ωB97M-V/C-PCM//B3LYP-D4 run on Si-N bond breaking by H2O (aqueous, Si3N4 cluster model Si(NH2)2F-NH2), 3 further explicit waters, in pure water, associative path (remark: this method missed its lab check) finished: Gibbs energy of the reactant complex relative to the separated reactants (25 °C) = 25.4 kJ/mol, Gibbs energy of the first transition state relative to the separated reactants (Si-O forms, 25 °C) = 46.8 kJ/mol, Gibbs energy of the first intermediate relative to the separated reactants (adduct, 25 °C) = 47.0 kJ/mol, Gibbs energy of the second transition state relative to the separated reactants (3 H transfers, 25 °C) = 71.3 kJ/mol, Gibbs energy of the second intermediate relative to the separated reactants (adduct, 25 °C) = -20.9 kJ/mol, Gibbs energy of the third transition state relative to the separated reactants (Si-N breaks, 25 °C) = 1.9 kJ/mol
optB88-vdW on rev-vdW-DF2 geometries run on surface-hydroxylated alpha-Al2O3(0001) with bridged OH groups at an areal density of 15.3 nm⁻², ordered monolayer of the aminosilane C22H49NSi (O-H* + R-SiMe2(NMe2) → O-SiMe2R* + HNMe2, R = octadecyl), 3.41 molecules per nm², 2 per cell (remark: this kind of calculation missed its lab check; such changes were mostly too negative) finished: change in work function on coating (the step in the vacuum level, with no band bending) = 0.52 eV
DFT (r2SCAN) run on +2 charge state of a peroxide created by self-trapping of holes in a-In-Ga-O (In-to-Ga ratio of 1 to 1), on atoms within a few Å of an O site at the top of the valence band, originally bonded to Ga at 1.85 Å, In at 2.02 Å, In at 2.22 Å (remark: a learned potential made the glass; not checked against measurements, and a related check on crystals missed; one site in one model) finished: transition level below conduction band (+2/0) = 1.30 eV, transition level above valence band (+2/0) = 0.27 eV
r²SCAN ΔSCF on r²SCAN+rVV10 geometries run on bare (0001)-oriented ruthenium surface, surface Ru atom (bonded to 9 Ru, and to O of the adsorbate; 0.1 Å above the adsorbate-free surface's top heavy atom) beside intact adsorbed acetic acid, coverage 0.99 per nm² finished: core-level Ru 3d5/2 binding energy (from the Fermi level, calibrated to one measured line) = 279.86 eV, core-level Ru 3d5/2 binding-energy shift (relative to the substrate's own line) = -0.13 eV, initial-state part of the Ru 3d5/2 shift (relative to the substrate's own line) = -0.08 eV, final-state (screening) part of the Ru 3d5/2 shift (relative to the substrate's own line) = -0.05 eV
RPBE//rev-vdW-DF2 run on Mo(NH2)Br4* → Mo(NH2)Br3* + Br* on the Mo/N-terminated β-Mo2N(001) surface finished: activation barrier from the adsorbed reactant = 0.15 eV
RPBE ΔSCF on r²SCAN+rVV10 geometries run on bare (0001)-oriented cobalt surface, surface Co atom (bonded to 9 Co, and to O and Mo of the adsorbate; 0.1 Å below the adsorbate-free surface's top heavy atom) beside the adsorbed product of the step MoO2Cl* → MoO2* + Cl* (earlier: MoO2Cl2 dissociates at its bond to Cl), coverage 1.19 per nm² (remark: its lab check passed, but had no case like this; its calibration, in a metal, may not carry over; the product may have lower forms; about the mean of a spin-split line) finished: core-level Co 2p3/2 binding energy (from the Fermi level, calibrated to one measured line) = 778.21 eV
LAK on r²SCAN geometries run on a-InGaZnO4 model prepared by cooling at 270 K/ps, O atom (bonded to 1 Ga and 2 Zn; 2.74 Å from the defect) at an O vacancy holding one H (charge +1; as H on metal; the missing O was bonded to 1 Ga and 3 Zn; nearest metals Ga at 1.8 Å, Zn at 2.1 Å, Zn at 2.3 Å, Zn at 2.8 Å and Zn at 2.9 Å) (remark: such values missed their lab check; a learned potential made the glass) finished: quadrupole coupling C_Q of ¹⁷O = 4.33 MHz
r²SCAN ΔSCF on r²SCAN+rVV10 geometries run on (101)-oriented α-cristobalite SiO2 with a single-silanol surface concentration of 4.9 × 10¹⁴ cm⁻², C atom (in C9H17N2O3Zr; bonded to H, 2 C and Zr; one of 5 alike) of the adsorbed product of the step O-Zr(C5H5)(NMe2)2* + O3 → O-Zr(C5H5)(NMe2)(NMeCH2-OOOH)* (earlier: ZrCp(NMe2)3 binds at O-H and loses NMe2 as HNMe2), coverage 0.61 per nm² (remark: its lab check passed, but had no case like this; the product may have lower forms) finished: core-level C 1s binding energy (from the vacuum level of the adsorbate-free surface, calibrated to one measured line) = 290.47 eV
r²SCAN+rVV10 run on borophosphosilicate glass with three B and two P to 14 Si (modelled as Si28B6P4O75), reaction P-O + H2 → P-H + H-O of one molecule with one P-O bond, at one 1.57 Å bond picked as typical, with the attacked P bonded to 4 O, and the leaving O to 1 P and 1 Si at an angle of 128° to the bond, at the transition state (remark: the glass is a bond-switching model; the highest of 2 saddles; the H passes by way of another atom; a higher saddle may lie on the way) finished: imaginary wavenumber with the rest of the glass held still = 1514 cm-1, distance from the attacked P to the leaving O = 1.61 Å, distance from the attacked P to the molecule's attacking H = 1.79 Å, distance from the molecule's attacking H to the transferred H = 1.08 Å, distance from the leaving O to the transferred H = 3.20 Å
r²SCAN+rVV10 run on an antiparallel bilayer of PtSe2 in AbC AcB stacking, under a vertical pressure of 4 GPa, sites lettered from the bottom, anions in capitals (remark: not checked against measurements) finished: valence band maximum relative to the vacuum above (at 0.21 of the way from Γ to K) = -5.107 eV, share of the valence band maximum on layer 1 from the bottom = 53 %, share of the valence band maximum on layer 2 from the bottom = 47 %, conduction band minimum relative to the vacuum above (at 0.50 of the way from Γ to M) = -4.525 eV, share of the conduction band minimum on layer 1 from the bottom = 46 %, share of the conduction band minimum on layer 2 from the bottom = 55 %
r²SCAN with half a core hole run on amorphous indium gallium oxide with an atomic In:Ga ratio of 3:1, O atom (neighbours Ga at 1.88 Å (which has 4 O), In at 2.16 Å (6 O), In at 2.25 Å (5 O), In at 2.25 Å (6 O)), defect-free, quenched sample 3, 1 eV broadening, energy scale calibrated to ZnO's measured peak (remark: not checked against measurements; a learned potential made the glass) finished: peak cross-section of the O K-edge absorption (1st of 2 peaks) = 0.96 Mb, peak cross-section of the O K-edge absorption (2nd of 2 peaks) = 1.32 Mb
HSE06-D3(BJ)//r²SCAN+rVV10 run on otherwise H-covered Ge(001) with a (2×1) reconstruction, reaction SnH3* → SnH* + H2(g) (elimination from an adsorbed fragment; the group's H leaves with one of its own H atoms) at the two atoms of one dimer (Ge-SnH3 and Ge-H), 2.56 nm² cell (remark: not checked against measurements; a higher saddle may lie on the way; a lower path may exist; the surface rearranged as it relaxed) finished: activation barrier = 1.45 eV, reverse barrier (from the adsorbed products) = 0.92 eV
ωB97X-D3(BJ) run on gas-phase reaction Hf(CH3)2Cp2 + cyclo[CH2SiH2CH2SiH2] → Hf(CH2SiH2CH2SiH2CH3)(CH3)Cp2, second reactant: a molecular model of a carbosilane ring of two Si; surface modeled: a low-k organosilicate finished: Hf-C distance (broken bond, in the product) = 5.87 Å, Hf-C Mayer bond order (broken bond, in the product) = 0.00, Hf-C distance (new bond in the product) = 2.26 Å, Hf-C Mayer bond order (new bond in the product) = 0.92, Si-C distance (new bond in the product) = 1.87 Å, Si-C Mayer bond order (new bond in the product) = 1.12
rev-vdW-DF2 run on orthorhombic Ru2Si3 finished: harmonic enthalpy of formation at 298 K = -0.580 eV/atom
DFT (PBEsol) run on w-Ga0.75Sc0.25N:Al with Al at 33.3% of cation sites, stress-free, one quasi-random Ga20Al16Sc12N48 cell, single domain (remark: not checked against measurements) finished: elastic constant C11 = 297 GPa, elastic constant C12 = 141 GPa, elastic constant C13 = 120 GPa, elastic constant C33 = 246 GPa, elastic constant C44 = 84 GPa
optB88-vdW//r²SCAN+rVV10 run on amorphous Si3N4 with 4.3 NH2 and 4.3 NH per 100 Å² of surface, reaction [C11H19O2]* + Mo(CO)6 → [C11H19O2]Mo(CO)5* + CO at a full inhibitor layer of 2,2,6,6-tetramethyl-3,5-heptanedione (enol) (bound by Hthd + NH2* → C11H19O2* + NH3; 1.7 per nm²), 1.16 nm² cell (remark: not checked against measurements; its edge-sharing tetrahedra may be unusually reactive; one patch of a glass that a learned potential made; the slab has a lower form) finished: transition-state energy (relative to the separated reactants) = 1.41 eV, activation barrier (from the adsorbed state) = 2.00 eV, reaction energy (from the separated reactants to the adsorbed products) = 1.06 eV, reaction energy (from the separated reactants to the separated products) = 1.09 eV
HISS + transition-state theory with a kT/h prefactor run on near-interface regular Zn–O bond, a-HfO2 on a-InGaZnO4, 0.4 Å into the amorphous HfO2 from interface 1, total charge 0, reaction: among the atoms of Zn-O + HF, a step that breaks Ga-O, Ga-O, Zn-O, Zn-O, O-H, Hf-O and Hf-O and forms Zn-O, O-H and Hf-O (remark: one path at one site in one model; a more direct path may be much lower; more than one step, with one saddle converged; not checked against measurements) finished: log10 of the zero-point-corrected forward rate per second (at 125 °C) = -13.7, log10 of the zero-point-corrected forward rate per second (at 400 °C) = -2.6, log10 of the zero-point-corrected reverse rate per second (at 125 °C) = -18.4, log10 of the zero-point-corrected reverse rate per second (at 400 °C) = -5.4
B2GP-PLYP-D3(BJ)//ωB97X-D3(BJ) run on F⁻ formation from gaseous GaF(NH2) by electron-induced ion-pair dissociation, leaving Ga(NH2)⁺ (remark: not checked against measurements) finished: thermochemical threshold energy at 0 K = 8.67 eV
DFT (r2SCAN) run on amorphous 1:3:2 indium-gallium-zinc oxide, Zn atom (bonded to 4 O; 3.58 Å from the defect) at an O vacancy (charge +2; the missing O was bonded to 2 In, 1 Ga and 1 Zn; nearest metals In at 2.1 Å, Ga at 2.2 Å, Zn at 2.5 Å, Zn at 3.6 Å and In at 3.6 Å) (remark: not checked against measurements; a learned potential made the glass; without the cell's charged background, about 0.2 eV higher per unit of positive charge; with the core hole its sign may differ) finished: initial-state Zn 1s binding-energy shift (relative to its element's mean in the defect-free film) = -0.07 eV, initial-state Zn 1s binding-energy shift (relative to the same atom without the defect) = -0.02 eV
r²SCAN+rVV10//rev-vdW-DF2 run on breakdown of MoO(OH)Br2 already adsorbed on molybdenum (111) into MoOBr2* and OH* (remark: this method puts whole depositions too far uphill) finished: reaction energy (each species adsorbed separately) = -0.24 eV
r²SCAN + defect scattering theory run on Nb (Im-3m), Li on Nb's site finished: residual resistivity in the dilute limit = 3.79 μΩ cm per at.%
hybrid DFT (HSE06) run on Pca2₁ ZrO2 with 6.25% Sn on the cation sites, stress-free, one quasi-random Zr30Sn2O64 cell, single domain, axis 1 the long one and 3 along the polarization as counted from fluorite (remark: not checked against measurements) finished: elastic constant C44 = 88 GPa, elastic constant C55 = 70 GPa, elastic constant C66 = 115 GPa
r²SCAN+rVV10 run on h-BN-like GaN with 33.3% Er substitution on the cation sublattice, layers constrained to be planar, stress-free, one quasi-random Ga32Er16N48 cell finished: effective coordination number of Ga = 3.7, mean bond length of Ga = 1.989 Å, effective coordination number of Er = 4.6, mean bond length of Er = 2.243 Å, effective coordination number of N = 3.6, mean bond length of N = 2.049 Å
CCSD(T)//ωB97X-D3(BJ) run on the gas-phase dissociative electron attachment e⁻ + CH2NMe2 → CH3N(CH)CH3 + H⁻, parent molecule: dimethylaminomethyl radical (remark: not checked against measurements) finished: thermochemical threshold energy at 0 K = 2.23 eV